Simulation summary

HSE06 ΔSCF on r²SCAN geometries gives an In atom (with a share of the trapped electrons; neighbours O at 2.10, 2.11, 2.17 and 2.18 Å; nearest metal In at 2.86 Å; 2.38 Å from the defect) at an O vacancy holding one H (charge -1; as H on metal; the missing O was bonded to 2 In and 1 Ga; nearest metals In at 1.8 Å, Ga at 2.1 Å, In at 2.4 Å, In at 3.5 Å and Ga at 3.5 Å) in amorphous InGaZnO4 generated with a cooling rate of 270 K/ps (remark: not checked against measurements; a learned potential made the glass; it may ionize in a larger cell; metals trap two of the electrons, and in HSE06 such forms are almost never as stable as charge +1; without the cell's charged background, about 0.2 eV higher per unit of positive charge) a core-electron binding energy shift ΔCEBE of In 3d from the In mean in the defect-free film of -0.68 eV.
rev-vdW-DF2 predicts that the band of the Mo-O stretch of O bonded to Hf and Mo (the lower in wavenumber of 2 such; one mode per cell) at the reacting site after the step MoO2Cl2 → MoO2Cl* + Cl* on (-111)-oriented monoclinic HfO2 with a bare surface (slab model with a cell area of 1.3 nm²) (remark: the product may have lower forms) has a d_avg of the bonds involved in the stretching mode of 1.769 angstrom.
rev-vdW-DF2 on r²SCAN+rVV10 geometries predicts that single Ir atom on free-standing ML 1T-PtSe2 with a top-bottom Se vacancy pair at the shortest possible separation (remark: the same calculation in r2SCAN+rVV10 missed its lab check; a lower state that displaces an atom of the sheet isn't counted) has an E_ads at the most favorable site, referenced to the isolated atom, positive for binding of 5.77 eV and a lowest-energy-site energy with respect to an adatom on the pristine monolayer of -1.64 eV.
optB88-vdW//rev-vdW-DF2 gives the reaction Al(iPr-amd)* → Al* + iPr-amd* on Al/Ni-terminated NiAl(110) (iPr-amd: N,N'-diisopropylacetamidinate) (remark: the same calculation in rev-vdW-DF2 missed its lab check) an activation energy from the adsorbed reactant of 2.07 eV.
ωB97M-V//ωB97X-D3(BJ) gives the gas-phase dissociation InF3(NCMe) → InF2(NCMe) + F (NCMe: acetonitrile) (remark: not checked against measurements) a bond dissociation energy D_0 of 4.78 eV.
r²SCAN+rVV10 gives the reaction Mg* + 2 F* + 2 HBr(g) → Mg vacancy + MgBr2(g) + 2 HF(g) at a top Mg atom (originally bonded to 5 F) on MgF2 (110) (in-plane supercell area: 1.58 nm2) (remark: this method missed its lab check on which materials etch) a ΔE_rxn per atom removed (overall reaction) of 5.60 eV.
PBE0-D3(BJ)//ωB97X-D3(BJ) predicts that the reaction Ru(C6H6)(g) + e⁻ → Ru(g) + C6H6⁺(g) + 2e⁻ (remark: not checked against measurements; an atom's spin-orbit lowering may be too small) has a thermodynamic threshold energy at 0 K of 10.83 eV.
r²SCAN-D4//ωB97X-D3(BJ) gives the gas-phase dissociation BEtCl → BEt + Cl (remark: not checked against measurements) a bond dissociation energy D_0 of 4.58 eV.
rev-vdW-DF2 predicts that an adsorbed layer of CH3C on Si-terminated Mo5Si3(110) (periodic surface cell of 1.01 square nanometres) (remark: not checked against measurements; at best metastable in rev-vdW-DF2) has an average formation energy per adsorbate with respect to CH4 and H2 gases, 9.0 adsorbates/nm² of 1.89 eV.
transition-state theory on r²SCAN+rVV10 predicts that the reaction O-H* + MoCl5 → O-MoCl4* + HCl at a full inhibitor layer of (dimethylamino)trimethylsilane (bound by SiMe3(NMe2) + H* → SiC3H9* + C2H7N; 2.7 per nm²) on native oxide of tungsten, modeled as amorphous WO3 with 4.1 OH per nm² (1.46 nm² supercell, gas pressure 10 Pa) (remark: not checked against measurements; from a constrained structure, not a true saddle; may be too low, as electrons probably enter the slab's coarsely sampled conduction band; one patch of a glass that a learned potential made; the true top may be higher; with estimated vibrations) has a base-10 logarithm of the Arrhenius A factor for reaction from the adsorbed precursor state in s⁻¹ at 400 °C of 12.5 and a log10 of the first-order rate constant for reaction of the adsorbed species, in s⁻¹, at 400 °C of -5.8.
r²SCAN with spin–orbit coupling gives tetragonal YRu2P2 [I4/mmm] (geometry optimized at the r²SCAN level) a ρ₀λ product along a (constant mean free path approximation) of 20.1 ×10⁻¹⁶ Ω m², a product of bulk resistivity and electron mean free path for current along c, with constant mean free path of 11.4 ×10⁻¹⁶ Ω m² and a product of bulk resistivity and electron mean free path ρ_0λ (constant λ, conductivity averaged over directions) of 16.0 ×10⁻¹⁶ Ω m².
RPBE//r²SCAN+rVV10 predicts that H2 adsorbed on a full inhibitor layer of 3-hexyne (bound by hexyne → C6H9* + ½ H2; 2.8 per nm²) on bare TiN(100) slab (1.78 nm² periodic slab model) (remark: r2SCAN+rVV10 missed its lab check on layers' densities and losses) has an adsorption energy for molecular (undissociated) adsorption, negative if favorable of 0.05 eV.
harmonic transition-state theory on optB88-vdW//rev-vdW-DF2 gives the Pt(111) surface reaction AlH(N(CH3)3) → AlH + N(CH3)3 (all species adsorbed) (remark: the same calculation in rev-vdW-DF2 missed its lab check on barriers; a pose with a barely broken bond is lower) a log10 k_f(200 °C) in s⁻¹ of 6.1, a log10 k_f(300 °C) in s⁻¹ of 7.4 and a log10 k_f(400 °C) in s⁻¹ of 8.2.
binary-encounter-Bethe (BEB) theory on Hartree-Fock orbitals with an ωB97M-V threshold gives gaseous InH2(NH3) (name: amminedihydridoindium) (remark: not checked against measurements) a 50 eV total electron ionisation (EI) cross-section of 8.27 Å², a 70 eV total electron ionisation (EI) cross-section of 8.51 Å², a 100 eV total electron ionisation (EI) cross-section of 8.16 Å², a 200 eV total electron ionisation (EI) cross-section of 6.50 Å², a 500 eV total electron ionisation (EI) cross-section of 3.92 Å² and a 1000 eV total electron ionisation (EI) cross-section of 2.42 Å².
ωB97X-D3(BJ) gives the gas-phase reaction SiCl3(CH2CH2CH3) + Si(NH2)3 → SiCl2(CH2CH2CH3) + SiCl(NH2)3 (second reactant: a molecular model of a K centre, which is a threefold Si with an unpaired electron; surface modeled: silicon nitride) a newly formed Si–Cl bond distance in product 2 of 2.07 angstrom, a Mayer bond order of the second product's new silicon–chlorine bond of 1.10 and a Hirshfeld charge of the silicon atom in the second product of 0.44 e.
r²SCAN-D4/SMD//B3LYP-D4 predicts that the Si-N bond-breaking reaction in wet etching of silicon nitride (modeled as a Si(OH)3-N(SiH3)2 cluster) by aqueous OH⁻ with N(CH3)4⁺ (with 3 extra water molecules treated explicitly, 1 mol L⁻¹ preassembled etchant, via an associative pathway) (remark: this method missed its lab check; ωB97M-V's Si-N barriers are far below those from measured etch rates) has a Gibbs energy of activation at 25 °C taken as the largest increase from the reactants or any preceding minimum of 67.0 kJ mol⁻¹ and a lg(k/s⁻¹) per bond from Eyring theory at 25 °C and c(preassociated etchant) = 1 mol/L of 1.1.